Simulation summary

Compound, Case, Functional, Zero-point energy [eV], ω_min (harmonic) [1/cm], Harmonic wavenumber of the highest-frequency mode [1/cm]
gaseous SnHI3⁻, "doublet, anion of: hydridotriiodotin", ωB97X-D3(BJ), 0.219, 16, 1831